{"compound": "trigonal Cd3Mg5Ag2I18", "space_group": "P321, no. 150", "method": "r²SCAN+rVV10", "bulk modulus B [GPa]": 19}
{"compound": "tetragonal BiZnSb", "space_group": "P41212, no. 92", "method": "r²SCAN", "bulk modulus B [GPa]": 40}